DFT results

Compound; System; Theory; Remark; Q_Bader of Ir (ground state) [e]; QTAIM charge of Ir in the presence of the core hole, including the hole's charge [e]; Initial-state Ir 4f7/2 CLS range over like atoms (max − min) [eV]
Ir(111)-(2×2)-O (θ = 1/4, fcc sites); "surface Ir atom (bonded to 9 Ir, and to O of the adsorbate; 1.2 Å below the adsorbate-free surface's top heavy atom; one of 3 alike) beside intact adsorbed Ti(OMe)4, surface coverage 0.98 nm⁻²"; r2SCAN on r2SCAN+rVV10 geometries; a bond of the surface opens; 0.20; 0.03; 0.25